Simulation summary

amorphous InGaZnO4, O atom (bonded to 3 In and 1 Ga; 3.28 Å from the defect) at an O vacancy (charge +2; the missing O was bonded to 2 In, 1 Ga and 1 Zn; nearest metals In at 2.3 Å, In at 2.3 Å, Zn at 2.5 Å, Ga at 2.9 Å and Ga at 3.2 Å)
functional: HSE06 on r2SCAN geometries
remark: such values missed their lab check; a learned potential made the glass
¹⁷O quadrupolar coupling constant C_Q: 2.02 MHz